Calculated properties

O vacancy near the amorphous Al2O3/amorphous SiO2 interface, d = 1.2 Å from interface 2 into a-Al2O3, local coordination 2 × Al; r2SCAN (remark: one site in one model; a metastable level in HSE06; the same calculation in HSE06 missed its lab check); Et − Ev (+1/0), a-Al2O3: 1.55 eV